DFT results

rev-vdW-DF2 predicts that the reaction Co(CH3N(CH3)CH2CHN(CH3)CH3)Cl2* → CoCl2* + CH3N(CH3)CH2CHN(CH3)CH3* on Al/Co-terminated CoAl(110) (remark: the barrier may be far too high, as the path may not begin at the reactant's lowest pose) has a d_TS(Co-C), breaking bond of 2.58 Å, a modulus of the imaginary harmonic frequency of the transition structure on a rigid slab of 86 1/cm, a Bader charge on the adsorbate in the transition state (net) of -1.93 e and a ZPE correction to E_a,fwd of -0.12 eV.